## As2Se3, sheet
revTPSS results
ionization energy: 5.25 eV

## ordered Sb2Se0.5Te2.5 (Cm), sheet, number of layers: 1
PBE0@PBE results
remark: doubtful
ionization energy: 5.54 eV